At the PBEsol on r2SCAN geometries level, Pd solute in titanium silicide (TiSi) (space group Pnma, orthorhombic) (chemical potentials bounded by the elemental phases or spontaneous vacancy formation, competing compounds not considered) (remark: not checked against measurements) shows an equilibrium activation energy of diffusion as an interstitial, from its most stable site (Ti-rich) of 5.05 eV and an equilibrium activation energy of diffusion as an interstitial, from its most stable site (Si-rich) of 4.50 eV.

At the PBEsol on r2SCAN geometries level, Os solute in titanium silicide (TiSi2) (space group Cmcm, orthorhombic) (chemical potentials bounded by the elemental phases or spontaneous vacancy formation, competing compounds not considered) (remark: not checked against measurements) shows an equilibrium activation energy of diffusion as an interstitial, from its most stable site (Ti-rich) of 5.43 eV and an equilibrium activation energy of diffusion as an interstitial, from its most stable site (Si-rich) of 4.42 eV.

According to PBEsol on r2SCAN geometries, dissolved Be in RhSi (space group Pnma) (rich limits set by the pure elements or spontaneous vacancies, ignoring other compounds) (remark: not checked against measurements) has an equilibrium activation energy of diffusion as an interstitial, from its most stable site (Rh-rich) of 2.64 eV and an equilibrium activation energy of diffusion as an interstitial, from its most stable site (Si-rich) of 1.70 eV.

At the PBEsol on r2SCAN geometries level, Fe solute in hafnium boride (HfB2) (space group P6/mmm, hexagonal) (chemical potentials bounded by the elemental phases or spontaneous vacancy formation, competing compounds not considered) (remark: not checked against measurements; may not be converged with the cell's size; a moment differs between the k-meshes; this route is in doubt) shows an equilibrium activation energy of diffusion as an interstitial, from its most stable site (Hf-rich) of 6.53 eV and an equilibrium activation energy of diffusion as an interstitial, from its most stable site (B-rich) of 8.09 eV.

At the DFT-r2SCAN level, Na solute in tungsten carbide (W2C) (space group P-31m, trigonal) (chemical potentials bounded by the elemental phases or spontaneous vacancy formation, competing compounds not considered) (remark: not checked against measurements) shows an equilibrium activation energy of diffusion as an interstitial, from its most stable site (W-rich) of 6.16 eV and an equilibrium activation energy of diffusion as an interstitial, from its most stable site (C-rich) of 6.20 eV.

According to optB86b-vdW on r2SCAN geometries, Os solute in titanium carbide (TiC) (space group Fm-3m, cubic) (chemical potentials bounded by the elemental phases or spontaneous vacancy formation, competing compounds not considered) (remark: not checked against measurements) has an equilibrium activation energy of diffusion as an interstitial, from its most stable site (Ti-rich) of 7.97 eV and an equilibrium activation energy of diffusion as an interstitial, from its most stable site (C-rich) of 8.83 eV.

According to RPBE on r2SCAN geometries, Ni solute in tantalum nitride (Ta4N5) (space group I4/m, tetragonal) (chemical potentials bounded by the elemental phases or spontaneous vacancy formation, competing compounds not considered) (remark: not checked against measurements) has an equilibrium activation energy of diffusion as an interstitial, from its most stable site (Ta-rich) of 5.95 eV and an equilibrium activation energy of diffusion as an interstitial, from its most stable site (N-rich) of 5.66 eV.

At the optB86b-vdW on r2SCAN geometries level, Fe solute in hafnium carbide (HfC) (space group Fm-3m, cubic) (chemical potentials bounded by the elemental phases or spontaneous vacancy formation, competing compounds not considered) (remark: not checked against measurements) shows an equilibrium activation energy of diffusion as an interstitial, from its most stable site (Hf-rich) of 2.89 eV and an equilibrium activation energy of diffusion as an interstitial, from its most stable site (C-rich) of 4.30 eV.

At the DFT-r2SCAN level, Sb solute in molybdenum silicide (MoSi2) (space group I4/mmm, tetragonal) (chemical potentials bounded by the elemental phases or spontaneous vacancy formation, competing compounds not considered) (remark: not checked against measurements; may not be converged with the cell's size; this route is in doubt) shows an equilibrium activation energy of diffusion as an interstitial, from its most stable site (Mo-rich) of 8.97 eV and an equilibrium activation energy of diffusion as an interstitial, from its most stable site (Si-rich) of 8.26 eV.

At the RPBE on r2SCAN geometries level, dissolved Fe in TiB2 (space group P6/mmm) (rich limits set by the pure elements or spontaneous vacancies, ignoring other compounds) (remark: not checked against measurements; may not be converged with the cell's size; this route is in doubt) shows an equilibrium activation energy of diffusion as an interstitial, from its most stable site (Ti-rich) of 4.50 eV and an equilibrium activation energy of diffusion as an interstitial, from its most stable site (B-rich) of 7.33 eV.

According to optB86b-vdW on r2SCAN geometries, dissolved Ir in WSi2 (space group I4/mmm) (rich limits set by the pure elements or spontaneous vacancies, ignoring other compounds) (remark: not checked against measurements; may not be converged with the cell's size; this route is in doubt) has an equilibrium activation energy of diffusion as an interstitial, from its most stable site (W-rich) of 6.40 eV and an equilibrium activation energy of diffusion as an interstitial, from its most stable site (Si-rich) of 7.32 eV.

At the PBEsol on r2SCAN geometries level, Cd solute in niobium nitride (Nb4N3) (space group I4/mmm, tetragonal) (chemical potentials bounded by the elemental phases or spontaneous vacancy formation, competing compounds not considered) (remark: not checked against measurements) shows an equilibrium activation energy of diffusion as an interstitial, from its most stable site (Nb-rich) of 6.53 eV and an equilibrium activation energy of diffusion as an interstitial, from its most stable site (N-rich) of 8.56 eV.

According to RPBE on r2SCAN geometries, dissolved Ti in IrO2 (space group P42/mnm) (rich limits set by the pure elements or spontaneous vacancies, ignoring other compounds) (remark: not checked against measurements; this route is in doubt) has an equilibrium activation energy of diffusion as an interstitial, from its most stable site (Ir-rich) of 4.89 eV and an equilibrium activation energy of diffusion as an interstitial, from its most stable site (O-rich) of 6.71 eV.

According to RPBE on r2SCAN geometries, dissolved Cd in MoP (space group P-6m2) (rich limits set by the pure elements or spontaneous vacancies, ignoring other compounds) (remark: not checked against measurements) has an equilibrium activation energy of diffusion as an interstitial, from its most stable site (Mo-rich) of 6.39 eV and an equilibrium activation energy of diffusion as an interstitial, from its most stable site (P-rich) of 6.58 eV.

At the PBEsol on r2SCAN geometries level, dissolved Pd in TaSi2 (space group P6222) (rich limits set by the pure elements or spontaneous vacancies, ignoring other compounds) (remark: not checked against measurements) shows an equilibrium activation energy of diffusion as an interstitial, from its most stable site (Ta-rich) of 4.55 eV and an equilibrium activation energy of diffusion as an interstitial, from its most stable site (Si-rich) of 4.38 eV.

According to PBEsol on r2SCAN geometries, Rh solute in titanium silicide (Ti5Si3) (space group P6_3/mcm, hexagonal) (chemical potentials bounded by the elemental phases or spontaneous vacancy formation, competing compounds not considered) (remark: not checked against measurements; this route is in doubt) has an equilibrium activation energy of diffusion as an interstitial, from its most stable site (Ti-rich) of 1.79 eV and an equilibrium activation energy of diffusion as an interstitial, from its most stable site (Si-rich) of 2.28 eV.

According to DFT-r2SCAN, dissolved Cd in NbSi2 (space group P6222) (rich limits set by the pure elements or spontaneous vacancies, ignoring other compounds) (remark: not checked against measurements) has an equilibrium activation energy of diffusion as an interstitial, from its most stable site (Nb-rich) of 5.15 eV and an equilibrium activation energy of diffusion as an interstitial, from its most stable site (Si-rich) of 4.35 eV.